Task: estimate the rev-vdW-DF2 with HSE06 band edges result for substitutional N on the O site (NO) in tetragonal TiBaO3 [#99] (Wyckoff position 2c, 2-fold coordinated by Ti, mean distance 1.99 Å, elemental reservoirs) (remark: the perfect host is probably unstable at 0 K; not checked against measurements).
Answer: defect formation energy with EF halfway between the VBM and CBM 4.82 eV and equilibrium charge state for a mid-gap Fermi level -1 e

Q: What does DFT-HSE06 give for substitutional Nb on the Si site (NbSi) in tetragonal ordered Ge0.25Si0.75 [#115] (ordered alloy, Wyckoff position 2g with 2 Si and 2 Ge neighbors at an average distance of 2.38 Å, chemical potentials of the pure elements) (remark: a hybrid suits this metal reservoir poorly; not checked against measurements)?
A: The defect formation energy with EF halfway between the VBM and CBM is 3.04 eV, the equilibrium charge state for a mid-gap Fermi level is 0.00 e, the formation energy at the VBM for charge state +1 is 2.67 eV, the formation energy at the VBM for charge state 0 is 3.04 eV and the formation energy at the VBM for charge state -1 is 3.61 eV.

Task: estimate the DFT-HSE06 result for interstitial Cl (Cl(i)) in ferroelectric TaLiO3 [#161] (atoms exchanged with reservoirs of the pure elements) (remark: a lower state may be missing; not checked against measurements).
Answer: defect formation energy with EF halfway between the VBM and CBM 4.36 eV, equilibrium charge state for a mid-gap Fermi level -1 e and formation energy at the VBM for charge state -1 7.10 eV

Task: estimate the rev-vdW-DF2 with HSE06 band edges result for substitutional Li on the W site (LiW) in 2H-WSe2 (atoms exchanged with reservoirs of the pure elements) (remark: a lower state may be missing; not checked against measurements).
Answer: defect formation energy with EF halfway between the VBM and CBM 2.65 eV and equilibrium charge state for a mid-gap Fermi level -1 e